Within r2SCAN-L, the (110) Ti3MoGa2 surface (space group P4/mmm, tetragonal) (11.3 Å thick) is found to have a DOS within ~0.2 eV of EF of 0.899 states/eV per atom.
Within vdW-DF2, the (10-10) Mn3Ni surface (space group P6_3/mmc, hexagonal) (12.8 Å thick) is found to have a DOS within ~0.2 eV of EF of 0.869 states/eV per atom.
Within HSE06, the (100) MnCu4S5 surface (space group I-4, tetragonal) (12.1 Å thick) is found to have a DOS within ~0.2 eV of EF of 0.266 states/eV per atom, a spin polarization near EF of 95.20 % and a maximum local spin moment of 3.263 μB.
Within optB86b-vdW, the (110) TiVMoCo surface (space group P4mm, tetragonal) (8.5 Å thick) is found to have a DOS within ~0.2 eV of EF of 1.158 states/eV per atom.
Within r²SCAN, the (101) surface of La4PdZn (space group P4/mcc) (4.7 Å film) is found to have a DOS within ~0.2 eV of EF of 1.291 states/eV per atom.
the (001) FeCo2Al8 surface (space group Immm, orthorhombic) (10.6 Å thick) was studied in r²SCAN (remark: not the ground state), where its DOS within ~0.2 eV of EF equals 0.310 states/eV per atom, its spin polarization near EF equals 18.75 % and its maximum local spin moment equals 1.497 μB.
Within r²SCAN, the (10-10) HfNi3Zn2 surface (space group P-3m1, trigonal) (3.6 Å thick) is found to have a DOS within ~0.2 eV of EF of 0.428 states/eV per atom.
A film, in (100) orientation, of Pd2In3 (thickness ≈ 11 Å, Sn substituted for the outermost In) was studied in HSE06 (remark: doubtful), where its DOS within ~0.2 eV of EF equals 0.230 states/eV per atom.
The (11-20) surface of ScAgGa (space group P63/mmc) (6.7 Å film) was studied in r²SCAN, where its DOS within ~0.2 eV of EF equals 0.861 states/eV per atom.
Within PBEsol, the (10-11) Pt2CuIn4 surface (space group R-3m, rhombohedral) (3.7 Å thick) is found to have a DOS within ~0.2 eV of EF of 0.528 states/eV per atom.
The (100) surface of LaIrAuGa2 (space group P4/nmm) (8.6 Å film) was studied in HSE06, where its DOS within ~0.2 eV of EF equals 0.360 states/eV per atom.
Within r2SCAN+SOC, the (010) Pd3Au2Al surface (space group Cmmm, orthorhombic) (18.6 Å thick) is found to have a DOS within ~0.2 eV of EF of 0.287 states/eV per atom.
Within LDA, a film, in (001) orientation, of MgZrSn (≈8-Å-thick layer with the outermost Sn substituted by Si, indices in the ordered crystal's lattice basis) (remark: doubtful) is found to have a DOS within ~0.2 eV of EF of 1.255 states/eV per atom.
the (11-20) Sr6Pt2Au surface (space group P-31m, trigonal) (14.8 Å thick) was studied in PBEsol (remark: doubtful), where its DOS within ~0.2 eV of EF equals 0.533 states/eV per atom.
the (100) LaNiAs2 surface (space group P4/nmm, tetragonal) (4.0 Å thick) was studied in HSE06, where its DOS within ~0.2 eV of EF equals 0.287 states/eV per atom.
The (11-20) surface of Ni3Ag3Sn2 (space group R-3m) (6.5 Å film) was studied in r²SCAN (remark: doubtful), where its DOS within ~0.2 eV of EF equals 0.482 states/eV per atom.
Within r²SCAN, the (110) surface of Nb4Mn5Al (space group P4/mmm) (8.6 Å film) is found to have a DOS within ~0.2 eV of EF of 0.727 states/eV per atom, a spin polarization near EF of -33.82 % and a maximum local spin moment of 2.878 μB.
A (111) film of K2TcCl6 (about 11 Å thick, with Ag for the outermost K) was studied in PBEsol, where its DOS within ~0.2 eV of EF equals 1.180 states/eV per atom.
the (100) Ru2CuAl3 surface (space group Pmma, orthorhombic) (10.4 Å thick) was studied in PBEsol, where its DOS within ~0.2 eV of EF equals 0.685 states/eV per atom.
Within r2SCAN+D3(BJ), the (11-20) Y3Sb2S surface (space group P-3m1, trigonal) (12.5 Å thick) is found to have a DOS within ~0.2 eV of EF of 0.329 states/eV per atom.
The (010) surface of NbVC (space group C2/m) (9.0 Å film) was studied in HSE06, where its DOS within ~0.2 eV of EF equals 0.420 states/eV per atom.
Within HSE12s, the (100) IrRh2Co4 surface (space group C2/m, monoclinic) (4.2 Å thick) is found to have a DOS within ~0.2 eV of EF of 0.382 states/eV per atom, a spin polarization near EF of -14.29 % and a maximum local spin moment of 2.513 μB.
Within BLYP, the (010) Co3Cu4 surface (space group Imm2, orthorhombic) (8.9 Å thick) is found to have a DOS within ~0.2 eV of EF of 0.971 states/eV per atom, a spin polarization near EF of -67.08 % and a maximum local spin moment of 1.767 μB.
the (110) Co2ZnSi surface (space group Fm-3m, cubic) (7.9 Å thick) was studied in vdW-DF3-opt2, where its DOS within ~0.2 eV of EF equals 0.757 states/eV per atom.